First-principles data

crystal & case & theory & remark & Fermi level position above the Si$_{0.75}$Ge$_{0.25}$ VBM where the stable charge state changes between +1 and -1 [eV] \\
\hline
an O vacancy with added F near the interface of SiO2 on Si0.75Ge0.25(110) strained to Si & 0.3 Å into the amorphous SiO2 from interface 1 & HISS & one site in one model; the same calculation in HSE06 missed its lab check & 0.95 \\